Formula & Symmetry & System & Method & Remark & Result \\
\hline
HfZrO4 & Pc & Co on Hf's site, net spin 2 μB at charge +1 and 3 μB at charge 0, in a metastable form at charge 0 & DD-r²SCAN & the same atoms are lower as another defect; the host also self-traps holes; such values missed their lab check & optical ionization energy (vertical) for hole detrapping from charge +1 2.36 eV \\
F-43m GaAs containing 8.1×10²⁰ cm⁻³ of Si_Ga defects (3.7% of Ga sites) & - & periodic array of neutral dopants, at the undoped r2SCAN lattice, no spin-orbit coupling & r²SCAN & the same calculation in HSE06 missed its lab check; the sampled k-points may miss some valleys & optical band gap widening (undoped host, same electron concentration, jellium background) 0.814 eV; conductivity effective mass of the undoped host with an equal electron concentration in jellium 0.204 mₑ; unscreened free-carrier plasma energy of the undoped crystal with as many electrons and a uniform neutralising background 2.35 eV \\